First-principles data

Task: estimate the optB88-vdW result for the V_Ge^0 defect in Si7Ge (Cm, No. 8) (32-atom supercell).
Answer: calculated largest energy gap near the Fermi level 0.693 eV and calculated HOMO-LUMO energy gap ΔEHL 0.693 eV